bare (111)-oriented aluminum surface, S atom (in F3S, which has no bond to the surface; bonded to 3 F) of reacted SF6 (split into F3S (with no bond to the surface) and 3 × F (on Al)), adsorbed at a surface density of 0.91 × 10¹⁴ per cm² by PBEsol ΔSCF on r2SCAN+rVV10 geometries (remark: its lab check passed, but had no case like this; other products may be lower; a charge-transfer final state, so the main line may lie higher) => core-level S 2p3/2 binding energy (from the Fermi level, calibrated to one measured line) 166.42 eV
m-ZrO<sub>2</sub>, zirconium-site beryllium, M<sub>tot</sub> = 0 μ_B at q = 0, M<sub>tot</sub> = 1 μ_B at q = -1, metastable state at q = -1 by DD-r2SCAN (remark: it has rearranged away from the named sites; the same atoms are lower as another defect; one charge is never the lowest (negative U); one vibration describes it poorly; the host also self-traps holes; such barriers missed their lab check, and real ones can be far lower) => classical capture barrier from the configuration-coordinate curves (hole capture at charge -1) 0.63 eV
amorphous Ga-Zn oxide (Ga:Zn = 5:1), Ga atom (bonded to 5 O; 2.73 Å from the defect) at interstitial H (charge -1; as H on metal; nearest metals Ga at 1.6 Å, Ga at 2.7 Å, Ga at 3.2 Å, Ga at 3.2 Å and Zn at 3.4 Å) by r²SCAN (remark: such values missed their lab check; a learned potential made the glass; usually not the lowest form at this charge; includes a lasting rearrangement of the glass) => quadrupole coupling C_Q of ⁷¹Ga -24.1 MHz, field-gradient asymmetry η 0.77
zinc-blende GaP in F-43m, interstitial B, charge +1, no free-carrier scattering, 1e20 defects/cm³ by r2SCAN + T-matrix and Boltzmann transport (remark: this method missed its lab check on dopants that give free carriers; the defect's scattering is probably a little low) => reduction of the lattice thermal conductivity at 300 K 72 %, added thermal resistivity at 300 K 24 m K/kW
SiMe3(NHSiMe3) adsorbed on bare GaN(10-10), non-dissociative adsorption, θ = 0.55 nm⁻² by RPBE-D3//r2SCAN+rVV10 (remark: not checked against measurements; at best metastable, as a reacted form is lower in r2SCAN+rVV10) => adsorption energy (negative if bound) -1.34 eV
hydroxylated (101) face of α-cristobalite SiO<sub>2</sub> with 4.9 OH nm⁻² present as single silanols, band of the Si-O stretch of OH bonded to Hf and Si (one mode per cell) at the reacting site after the step O-H* + HfCl4 → O-HfCl3* + HCl, computational cell 1.6 nm² in area by GGA-PBEsol (remark: not checked against measurements; the product may have lower forms; less sure, as it couples to atoms that were held; rough, from few k-points) => infrared intensity (per cell, summed over both in-plane directions) 440 km/mol
4H-SiC, silicon-site magnesium next to carbon-site chlorine, global-minimum configuration found for each charge state by DD-r2SCAN (remark: its two charges lie on unlike sites or axes; not checked against measurements) => transition level above valence band (+1/0) 2.48 eV, pressure coefficient of the transition level's height above the valence band (+1/0) 9 meV/GPa, pressure coefficient of the transition level's depth below the conduction band (+1/0) -6 meV/GPa
amorphous In-Ga-Zn-O (In:Ga:Zn = 1:4:1), In atom (bonded to 6 O; 3.95 Å from the defect) at an O vacancy holding one H (charge +1; as H on metal; the missing O was bonded to 3 Ga; nearest metals Ga at 1.7 Å, Ga at 1.9 Å, Ga at 2.4 Å, Ga at 3.6 Å and Ga at 3.8 Å) by HSE06 on r2SCAN geometries (remark: such values missed their lab check, which had only other elements; a learned potential made the glass) => quadrupole coupling C_Q of ¹¹⁵In 205 MHz
Mg on Nb's site in amorphous NbN, mean over sites by PBEsol on r2SCAN geometries (remark: not checked against measurements; a learned potential made the glass) => substitution energy (against bulk Mg and bulk Nb) 0.74 eV
hydroxylated monoclinic HfO2(001), with 7.6 bridging OH per nm², F atom (bonded to Hf of the surface; F-surface Hf 1.99 Å) of reacted NF3 (split into NO (with O from the slab, on O) and 3 × F (on Hf)), coverage 0.95 per nm² by PBEsol ΔSCF on r2SCAN+rVV10 geometries (remark: not checked against measurements; other products may be lower) => core-level F 1s binding-energy shift (relative to F bonded to N in gaseous NF3) -5.66 eV
zinc-blende SiGe, silicon-site cadmium, an ordered alloy, charge -1, spin 1/2, about Cs symmetry, nucleus: Ge with 3 Si at 2.36 to 2.39 Å and 1 Cd at 2.52 Å, 4.14 Å from the atom with the most spin, mean of 2 alike by HSE06 (remark: sensitive to the k-mesh; the isotropic part lacks core polarization) => principal ⁷³Ge hyperfine value (smallest in size) -2.03 MHz, principal ⁷³Ge hyperfine value (middle in size) -2.25 MHz, principal ⁷³Ge hyperfine value (largest in size) -8.48 MHz
non-crystalline In-Ga oxide of metal composition In:Ga = 1:2, In atom (with a share of the trapped electrons; neighbours O at 2.14, 2.23, 2.25 and 2.30 Å; nearest metal Ga at 2.77 Å; 2.23 Å from the defect) at an O vacancy holding one H (charge -1; as H on metal; the missing O was bonded to 3 Ga; nearest metals Ga at 1.6 Å, In at 2.2 Å, Ga at 2.3 Å, Ga at 2.9 Å and Ga at 3.4 Å) by HSE06 ΔSCF on r2SCAN geometries (remark: not checked against measurements; a learned potential made the glass; metals trap two of the electrons, and in HSE06 such forms are almost never as stable as charge +1; without the cell's charged background, about 0.2 eV higher per unit of positive charge) => core-level In 3d binding-energy shift (relative to its element's mean in the defect-free film) -0.56 eV
amorphous In-Ga-Zn-O (In:Ga:Zn = 1:1:4), O atom (bonded to 1 In and 3 Zn; 3.52 Å from the defect) at an O vacancy holding two H (charge +2; as one H on metal and a hydroxyl; the missing O was bonded to 2 In and 2 Zn; nearest metals In at 1.9 Å, Zn at 2.1 Å, Zn at 2.2 Å, Ga at 3.1 Å and In at 3.2 Å) by r²SCAN (remark: such values missed their lab check; a learned potential made the glass) => quadrupole coupling C_Q of ¹⁷O 2.50 MHz, field-gradient asymmetry η 0.28
amorphous In-Ga-Zn oxide (In:Ga:Zn = 1:3:2), Ga atom (bonded to 5 O; to 4 O without the defect; 3.80 Å from the defect) at an O vacancy with one H 3.6 Å away (charge -1; as H on metal; the missing O was bonded to 1 Ga and 3 Zn; the metals nearest to the vacant site are Zn at 1.2 Å, Ga at 1.6 Å, Zn at 2.4 Å, Ga at 3.0 Å and Ga at 3.5 Å) by LAK on r2SCAN geometries (remark: such values missed their lab check; a learned potential made the glass; metals trap two of the electrons, and in HSE06 such forms are almost never as stable as charge +1) => quadrupole coupling C_Q of ⁷¹Ga -23.0 MHz
SiO<sub>2</sub>-covered 4H-SiC(11-20), C atom (bonded to 1 C at 1.51 Å and 3 Si at 1.96 to 1.99 Å; 1.6 Å from the defect's centre; 5.5 Å into the 4H-SiC from the interface) at a Si vacancy (charge +2; 6.8 Å into the 4H-SiC from the interface) in a stack by PBEsol ΔSCF on HSE06 geometries (remark: atoms' shifts narrowly missed their lab check; one small model of the interface; atoms move off their sites) => core-level C 1s binding-energy shift (relative to the mean line inside the 4H-SiC without the defect) 1.64 eV, initial-state part of the C 1s shift (relative to the mean line inside the 4H-SiC without the defect) 1.85 eV, final-state (screening) part of the C 1s shift (relative to the mean line inside the 4H-SiC without the defect) -0.21 eV
gaseous AuC10H17N2 in the saturated vapor over solid Au2(C10H17N2)2 (C10H17N2 has SMILES CC1(C)CC2CC(C)(C)[N-]C2=N1), crystal type: molecular, space group: Pbca, formula units per cell: 4 by r2SCAN-D4//rev-vdW-DF2 (remark: the same calculation in rev-vdW-DF2 missed its lab check on differences between like compounds; melting and decomposition are ignored; this method overstates metal-organics' vapor pressures, on average over tenfold) => mole fraction (at the temperature where the vapor pressure is 1 Torr) 8.7e-21